[PET-OMAD-S (machine-learned potential)] CaPbF4 [P4/mmm]: vt (polycrystal) = 2.228 km s⁻¹, θD from elastic constants = 300.6 K
[PBEsol] LiCdAs [P6_3mc]: bulk modulus = 49 GPa